Q: What does DFT (r2SCAN) give for NiCu3Ag2 [#164]?
A: The density of states N(E) averaged over approximately E_F ± 0.2 eV is 0.446 states/eV per atom.

Q: What does DFT (PBEsol) give for ordered In0.5Al1.5NP [#8]?
A: The density of states N(E) averaged over approximately E_F ± 0.2 eV is 0.063 states/eV per atom, the VRH shear modulus G is 45.46 GPa, the Young's modulus (Voigt–Reuss–Hill average) is 119.0 GPa, the VRH Poisson's ratio is 0.309, the Vickers hardness H_V from an empirical formula is 6.865 GPa and the speed of sound (longitudinal, polycrystalline) is 6.606 km s⁻¹.

Task: estimate the WC result for nickel monogermanide [#198].
Answer: density of states N(E) averaged over approximately E_F ± 0.2 eV 0.413 states/eV per atom

Task: estimate the DFT (r2SCAN) result for YAgZnAl2 [#107].
Answer: density of states N(E) averaged over approximately E_F ± 0.2 eV 0.368 states/eV per atom

Task: estimate the DFT (r2SCAN) result for RhAl [P4/mmm].
Answer: density of states N(E) averaged over approximately E_F ± 0.2 eV 0.255 states/eV per atom, Fermi-surface average of v_F 5.643 10⁵ m/s, Drude plasma energy ħω_p averaged over directions 4.992 eV, unscreened plasma energy in the basal plane 4.980 eV, c-axis Drude plasma frequency 5.016 eV and bulk resistivity × MFP, directional mean 17.25 10⁻¹⁶ Ω m²

Task: estimate the N12-SX result for MgRuAs [#189].
Answer: density of states N(E) averaged over approximately E_F ± 0.2 eV 0.243 states/eV per atom

Q: What does r2SCAN+D3(BJ) give for TiNbSe4 [#10] (biaxial ε_∥ = -1%, (001) plane)?
A: The density of states N(E) averaged over approximately E_F ± 0.2 eV is 0.450 states/eV per atom, the elastic strain energy is 2.006 meV/atom and the mean in-plane stress σ_∥ (positive = tensile) is -1.509 GPa.

Task: estimate the TPSS result for Hf2SnSb3 [P-4m2] (+2.25% biaxial strain in the (100) plane).
Answer: density of states N(E) averaged over approximately E_F ± 0.2 eV 0.386 states/eV per atom